DFT results

NbAlO4 in No. 30
functional: r2SCAN meta-GGA
unit-cell parameter a: 4.820 Å
b-axis lattice constant: 4.601 Å
lattice parameter c: 5.459 Å
density: 5.044 g/cc
mean NN distance: 1.882 Å

InZrSc2 in No. 123, +1% equibiaxial strain in (001)
functional: r2SCAN meta-GGA
unit-cell parameter a: 3.377 Å
lattice parameter c: 8.161 Å
density: 5.282 g/cc
mean NN distance: 3.120 Å
minimum distance from Sc to its nearest neighbors: 3.099 Å
distance from Sc to its farthest first-shell neighbor: 3.377 Å

AlGaSc2N4 in No. 82, +0.8% equibiaxial strain in (001)
functional: r2SCAN meta-GGA
unit-cell parameter a: 4.736 Å
lattice parameter c: 9.043 Å
density: 3.972 g/cc
mean NN distance: 1.966 Å
minimum distance from Ga to its nearest neighbors: 1.980 Å
distance from Ga to its farthest first-shell neighbor: 1.980 Å

Mg3HgTe4 in P-43m
functional: HSE06 hybrid DFT
unit-cell parameter a: 6.488 Å
density: 4.767 g/cc
mean NN distance: 2.803 Å
minimum distance from Te to its nearest neighbors: 2.797 Å
distance from Te to its farthest first-shell neighbor: 2.847 Å

Ag4CuAu3Sb4 in I-42m
functional: DFT (PBEsol)
unit-cell parameter a: 6.091 Å
lattice parameter c: 12.98 Å
density: 10.85 g/cc
mean NN distance: 2.791 Å

HfAg2LiNaS4 in No. 111, +2% equibiaxial strain in (001)
functional: r2SCAN meta-GGA
unit-cell parameter a: 6.168 Å
lattice parameter c: 6.040 Å
density: 3.992 g/cc
mean NN distance: 2.514 Å
minimum distance from Hf to its nearest neighbors: 2.396 Å
distance from Hf to its farthest first-shell neighbor: 2.396 Å

Sn3SiGe4 in No. 38, +1% equibiaxial strain in (100)
functional: r2SCAN meta-GGA
unit-cell parameter a: 4.208 Å
b-axis lattice constant: 8.549 Å
lattice parameter c: 12.15 Å
density: 5.127 g/cc
mean NN distance: 2.547 Å
minimum distance from Si to its nearest neighbors: 2.522 Å

TiWSi2 in No. 44
functional: r2SCAN meta-GGA
unit-cell parameter a: 3.117 Å
b-axis lattice constant: 7.828 Å
lattice parameter c: 4.792 Å
density: 8.177 g/cc
mean NN distance: 2.567 Å